Calculated properties

At the PBE0-D3(BJ) on r2SCAN+rVV10 geometries level, the reaction Sr-O + NH3 → Sr-NH2 + H-O of one molecule with one Sr-O bond in SrTiO3 in the amorphous state (at one 2.41 Å bond picked for a low transition state, with the attacked Sr bonded to 7 O, and the leaving O to 2 Ti and 1 Sr at angles of 106° and 159° to the bond) (remark: barely checked against measurements; a learned potential made the glass; other bonds change too; probably about 0.2 eV too low, to judge by coupled cluster on molecules; the search is unsure in glasses with a metal; includes the molecule's move from another atom, where it may react more easily; the attacked bond doesn't fully break) shows an activation energy relative to the molecule's lowest-energy state next to the bond of 0.73 eV.
At the DFT-PBEsol level, the band of the bend of CH bonded to two C (mixed with the C-C stretch of CH bonded to two C; the highest in wavenumber of 9 such; one mode per cell) at the reacting site after the step N-H* + SiPh(OMe)3 → N-SiPh(OMe)2* + MeOH on β-Si3N4(0001) with 6.0 NH2 and 6.0 NH per nm² (1.5 nm² cell) (remark: not checked against measurements; the product may have lower forms) shows an infrared intensity per cell for polarization perpendicular to the surface of 0.6 km/mol.
At the ωB97M-V/C-PCM//B3LYP-D4 level, the aqueous oxidation of the Si-Ge bond of Si(GeH3)(SiH3)(OH)-GeH3 (a cluster model of SiGe) by HO2⁻ (3 further explicit waters, etchant at 1 mol/L, multistep oxidation) (remark: this method missed its lab check; ωB97M-V's barriers for Ge and SiGe are far above those from measured etch rates) shows a Δ‡G at 25 °C (greatest increase from the reactants or any preceding local minimum) of 31.1 kJ mol⁻¹ and a log10(k_Eyring/s⁻¹) per bond at 25 °C with 1 mol/L etchant of 7.3.
According to DFT-r2SCAN, a Rh substitutional (Rh_Ir) in Ir (Fm-3m, No. 225) has a Rh Bader charge of 0.13 e, a Rh magnetic moment of 0 Bohr magnetons and a shortest rhodium-iridium distance of 2.72 angstrom.
According to DFT-r2SCAN, the P–H complex (P_C–H_i) in 4H-SiC (on the quasi-cubic site of C, net spin 0 μB at charge +2 and 1 μB at charge +1, in a metastable form at charge +1) (remark: one charge is never the lowest (negative U); it has rearranged away from the named sites; the pair isn't bound at some charges; such energies were too low in their lab check) has a vertical optical ionization energy, electron to the conduction band, initial charge state +1 of 0.78 eV and a vertical luminescence energy for valence-band hole capture, initial defect charge +1 of 1.83 eV.
At the r2SCAN + T-matrix and Boltzmann transport level, Mn on Zn's site in ZnInGaO4 (R3m) (ordered model, charge +1, 4 unpaired electrons, no free-carrier scattering, 1e20 defects/cm³, averaged over directions) (remark: this method missed its lab check on dopants that give free carriers; the defect's scattering is probably a little low; leaves out scattering by the defect's spin or reorientation; the real, disordered material conducts heat much less well) shows a thermal conductivity (lattice part, 200 K) of 36.4 W/m-K, a thermal conductivity (lattice part, 400 K) of 15.6 W/m-K and a thermal conductivity (lattice part, 600 K) of 9.93 W/m-K.
According to TASK, V_Si close to the interface between pseudomorphic Ge and Si(001) (0.7 Å into the Si from interface 1, at a site bonded to 2 Ge + 2 Si) (remark: one site in one model; shallow levels aren't counted; a nearby site is lower; a lower state of another sort isn't counted) has a ground-state charge state in the p-type limit (E_F at the Ge VBM) of -1 e and a stable charge state at the Ge CBM of -2 e.
According to r2SCAN molecular dynamics, the recoil ejection of HfS3 from the surface of monoclinic HfO2(-111), initially bare, with O replaced by S at 5.3 per nm² (kick along the outward normal to the group HfS3 as a whole with ligands that it shared with its neighbours, which has 3 Hf-O and 5 S-Hf bonds to the surface and whose Hf lies 1.44 Å below the highest atom, 1.31 nm² cell at 0 K, one trajectory after a recoil of 17.5 eV) has a ΔE_pot(t = 15.54 fs) of 2.54 eV, a ΔE_pot(t = 34.06 fs) of 5.48 eV, a ΔE_pot(t = 53.74 fs) of 6.81 eV, a ΔE_pot(t = 77.72 fs) of 8.08 eV, a ΔE_pot(t = 107.72 fs) of 9.45 eV and a ΔE_pot(t = 137.72 fs) of 10.87 eV.
According to DFT-r2SCAN, a recoiling Ga atom in GaN (P63mc) (wurtzite structure, bonded to 4 N, 192-atom cell at 0 K, kicked along [0.91 -0.22 -0.69 -1], 48° from pointing at a bonded neighbour, on a line that passes 0.9 Å from the N atom 4.5 Å ahead, one trajectory after a recoil of 29.7 eV) (remark: not checked against measurements) has an excess potential energy ΔE_pot over the pristine lattice at the trajectory's highest-energy snapshot of 23.09 eV.
At the DFT-r2SCAN level, Y–Si vacancy pair in YSi (Cmcm, No. 63) (remark: not checked against measurements; a lower path may exist; uses lower magnetic states in which it wasn't relaxed) shows a migration volume along a of -4.1 Å³, a harmonic transition state theory (hTST) attempt frequency for jumps along a of 380 THz and a modulus of the transition state's imaginary vibrational frequency for the jump along the a axis of 3.6 THz.
According to DFT-r2SCAN, S at an interstitial site (S_i) in RhAl (Pm-3m, No. 221) (most stable site, S next to 2 Al and 4 Rh, S taken from S2 gas) (remark: not checked against measurements; the small cell strains the interstitial, raising its energy) has a heat of solution without zero-point correction of 5.13 eV and a solution energy E_sol including zero-point energy of 5.18 eV.
According to optB88-vdW//rev-vdW-DF2, the reaction MoO2(acac)2* → MoO2(CH3C(O)CHC(CH2)O)(acac)* + H* on Mo(321) precovered with 1.2 acac per nm² (1.67 nm² cell, acac: acetylacetonate) (remark: the same calculation in rev-vdW-DF2 missed its lab check on clean surfaces' barriers; the clean surface was searched harder than the layer; it binds differently on the clean surface) has a coverage-induced shift of the transition-state energy from its clean-surface value, both relative to the gas phase of 0.79 eV.
According to rev-vdW-DF2, Ir_2 cluster on the clean InP(110) surface (lowest form found, including any reaction with the surface) (remark: the same calculation in r2SCAN+rVV10 missed its lab check; an atom lies within the surface; it reacts with the surface, and a lower structure may well be missing) has a binding energy per atom relative to isolated adatoms (positive = bound) of 0.25 eV.
At the DFT-r2SCAN level, an O atom (bonded to 2 Ga and 1 Zn; 3.25 Å from the defect) at an O vacancy holding one H (charge -1; as H on metal; the missing O was bonded to 1 In, 2 Ga and 1 Zn; nearest metals Ga at 1.7 Å, Zn at 2.1 Å, In at 2.3 Å, Ga at 2.6 Å and Ga at 3.4 Å) in amorphous indium gallium zinc oxide with an atomic ratio of In:Ga:Zn = 1:4:1 (remark: not checked against measurements; a learned potential made the glass; metals trap two of the electrons, and in HSE06 such forms are almost never as stable as charge +1; includes a lasting rearrangement of the glass; without the cell's charged background, about 0.2 eV higher per unit of positive charge; with the core hole its sign may differ) shows an initial-state chemical shift of the O 1s binding energy from its mean in the defect-free film of -0.48 eV and an initial-state O 1s core-level shift (CLS) from the same atom's binding energy in the pristine structure of 0.04 eV.
At the DFT-r2SCAN level, the Ti–F complex (Ti_Zr–F_i) in monoclinic ZrO2 (charge -1, atom: Ti with 7 O at 1.86 to 2.56 Å, part of the defect) shows a ground-state partial charge on titanium from Bader analysis of 2.29 e.
According to r2SCAN ΔSCF on r2SCAN+rVV10 geometries, an N atom (in C6H18N3Zr; bonded to 2 C and Zr; one of 3 alike) of the adsorbed product of the step O-H* + Zr(NMe2)4 → O-Zr(NMe2)3* + HNMe2 on Ge(100)-(2×1):H,OH with one of each on every dimer and all OH along the same edge of the row (coverage 0.78 per nm²) (remark: its lab check passed, but had no case like this; the product may have lower forms) has a binding energy E_b of the nitrogen 1s level with respect to the vacuum level of the surface without adsorbates (calibrated to one measured line) of 402.56 eV.
At the DFT-r2SCAN level, F diffusion along the coincidence interface of Rh(111) with N-terminated WC-type TaN(0001) (matched at 16:13 surface cells, rotated by 13.9°, TaN strained by 1.5% and 1.5%) (remark: this method missed its lab check; an idealized interface) shows a vacancy-mediated migration barrier of substitutional F on Rh sites along [-101], as an F–vacancy pair of 1.98 eV and a vacancy-mediated migration barrier of substitutional F on Rh sites along [1-21], as an F–vacancy pair of 1.98 eV.
At the harmonic transition-state theory on RPBE//rev-vdW-DF2 level, the reaction Al(CH3)3I* + ZrI3* → Al(CH3)2I* + Zr(CH3)I3* on D0₂₃-structured ZrAl3(110) with Al termination (remark: an adsorbate has partly split; the saddle is only one stage's, and another may be higher; the barrier may be too low, as DFT didn't follow the whole path; DFT didn't follow the whole path) shows a log10(k_f/s⁻¹) at 200 °C, per site at unit coverages of 3.5, a log10(k_f/s⁻¹) at 300 °C, per site at unit coverages of 4.8 and a log10(k_f/s⁻¹) at 400 °C, per site at unit coverages of 5.7.
At the rev-vdW-DF2 level, CH2CN adsorbed on Ni/Si-terminated NiSi(111) precovered with 2.6 Ni per nm² (1.16 nm² cell) shows a shortest adsorbate-to-substrate C–Ni bond distance of 2.06 angstrom, a shortest adsorbate-to-substrate C–Si bond distance of 1.94 angstrom, a shortest adsorbate-to-substrate N–Si bond distance of 1.80 angstrom, a C–H bond distance in the adsorbate of 1.09 angstrom, an internal C-C bond length of the adsorbate of 1.39 angstrom and a C–N bond distance in the adsorbate of 1.46 angstrom.
According to harmonic transition-state theory on optB88-vdW//rev-vdW-DF2, Al(CH3)Cl2* → AlCl2* + CH3* on Al-terminated NiAl(100) (remark: the same calculation in rev-vdW-DF2 missed its lab check on barriers) has a 200 °C forward rate constant, log10(k/s⁻¹) of 5.7, a 300 °C forward rate constant, log10(k/s⁻¹) of 6.9, a 400 °C forward rate constant, log10(k/s⁻¹) of 7.7, a log10 of the reverse reaction rate per site in s⁻¹ at unit coverages and 300 °C of 7.5 and a log₁₀ of the surface reaction probability per collision from the gas phase at 300 °C of 0.0.
According to rev-vdW-DF2, the band of the Ge-H stretch of GeH3 bonded to Ge (mixed with the Si-H stretch of SiH bonded to three Si; 2 modes per cell) at the reacting site after the step Ge2H6(g) → GeH3* + GeH3* (at two bonded surface atoms (bare Ge and bare Ge)) on otherwise hydrogen-terminated Si(110) surface (1.3 nm² cell) (remark: the product may have lower forms) has an intensity-weighted centroid of the harmonic frequencies of 2081 cm^-1.
According to DFT-r2SCAN, an O atom (bonded to 1 In and 3 Zn; 2.85 Å from the defect) at an O vacancy (charge 0; the missing O was bonded to 1 In, 1 Ga and 2 Zn; nearest metals Zn at 1.6 Å, Zn at 1.6 Å, In at 2.0 Å, Ga at 2.3 Å and Zn at 3.3 Å) in amorphous In-Ga-Zn oxide (In:Ga:Zn = 2:1:3) (remark: such values missed their lab check; a learned potential made the glass) has a ¹⁷O quadrupole coupling C_Q (eQV_zz/h) of 1.55 MHz and an electric field gradient asymmetry parameter of 0.35.
According to DFT-HSE06, F on N's site in a stack of amorphous HfO2 between TiN(001) electrodes (in the electrode's outer plane at interface 1, at a site bonded to 5 Ti, 8.6×10¹³ per cm²) (remark: one site in one model; not checked against measurements) has a defect formation energy for electrons exchanged with the electrode Fermi level, with respect to F2 and N2 molecules of -1.93 eV.
At the r2SCAN on rescaled RPBE geometries level, one helium atom captured by a single vacancy in Co (Fm-3m, No. 225) (ferromagnetic, He next to 12 Co, including the vacancy's formation, He taken from He gas) (remark: not checked against measurements; this functional tends to overestimate metals' moments) shows a heat of solution without zero-point correction of 3.79 eV and a heat of solution with the ZPE correction calculated in RPBE of 3.86 eV.
According to DFT-r2SCAN, the Hf–Y complex (Hf_Al–Y_Al) in sapphire (Al2O3) (charge +1) has a ⟨q_Bader⟩ over 3 O atoms at 1.6 Å from the defect centre of -1.53 e, a ⟨q_Bader⟩ over 3 O atoms at 2.8 Å from the defect centre of -1.59 e, a ⟨q_Bader⟩ over 3 O atoms at 3.0 Å from the defect centre of -1.55 e, a ⟨q_Bader⟩ over 3 Al atoms at 3.0 Å from the defect centre of 2.51 e and a ⟨q_Bader⟩ over 3 O atoms at 4.4 Å from the defect centre of -1.67 e.
At the r2SCAN with HSE06 band edges level, a Si atom occupying a P lattice site (Si_P) in InAl3P4 (P-43m, No. 215) (an ordered alloy) (remark: this method missed its lab check) shows a most positive thermodynamically stable charge state of 1 e and a lowest charge state that is stable of -1 e.
According to optB88-vdW//rev-vdW-DF2, the reaction AlH3Cl* + Cu* → AlH2Cl* + CuH* on Al/Cu-terminated η2-CuAl(001) (axes b < c < a) (remark: the same calculation in rev-vdW-DF2 missed its lab check; no saddle was found on the path) has a barrier along the proposed path, relative to the separately adsorbed reactants of 0.54 eV.
According to DFT-HSE06, the Ag–Al complex (Ag_Zn–Al_Zn) in zincite (ZnO) (in its lowest form at each charge) (remark: not checked against measurements) has a formation energy relative to the unstrained crystal at -1.5% hydrostatic volume strain, charge +1, Fermi energy at the valence band edge of 54 meV, a formation energy relative to the unstrained crystal at +1.5% hydrostatic volume strain, charge +1, Fermi energy at the valence band edge of -54 meV, a ΔE_form (+2% biaxial strain, (001) plane, q = +1, E_F at VBM) of -228 meV, a change in defect formation energy at -1% strain under uniaxial stress along [100] for charge state +1, most favorable orientation, Fermi level at the VBM of 30 meV and a change in defect formation energy at +1% strain under uniaxial stress along [100] for charge state +1, most favorable orientation, Fermi level at the VBM of -37 meV.
According to DD-PBE0 on HSE06 geometries, Al on Hf's site next to Ta on Hf's site in HfZrO4 (Pc) (polar orthorhombic phase, Hf and Zr in alternate (001) planes, charge +1, spin 1/2, about C1 symmetry, nucleus: Ta with 7 O at 1.92 to 2.28 Å, part of the defect, 4.18 Å from the atom with the most spin) (remark: transition-metal guests' couplings missed their lab check; the isotropic part lacks core polarization) has a dipolar hyperfine coupling constant of ¹⁸¹Ta (T in A∥ = a_iso + 2T) of 0.34 MHz.
According to r2SCAN with HSE06 band edges, a Mo atom occupying an In lattice site (Mo_In) in InAlP2 (P-4m2, No. 115) (remark: less sure for a partly filled d or f shell) has a (+/0) charge transition level above the VBM of 1.24 eV, a (+/0) charge transition level below the CBM of 1.02 eV, a (0/−) charge transition level above the VBM of 1.86 eV and a (0/−) charge transition level below the CBM of 0.40 eV.
At the r2SCAN+rVV10//rev-vdW-DF2 level, the reaction N2O* → NO* + N* on Ru(0001) precovered with 1.9 (MeCp) per nm² (1.59 nm² cell) (remark: the same calculation in rev-vdW-DF2 missed its lab check on clean surfaces' barriers) shows an energy barrier for the surface reaction from the adsorbed initial state of 0.20 eV, an E_TS − E(separately adsorbed products) of 2.45 eV and a transition-state energy relative to the gas-phase reactant of -1.40 eV.
At the DFT-r2SCAN level, Pd migration by the vacancy mechanism in Ti2CN (I41/amd) (an ordered alloy, on Ti's site, paired with a vacancy of Ti) (remark: this method missed its lab check) shows an extrinsic diffusion activation energy (fixed vacancy concentration) of 3.46 eV.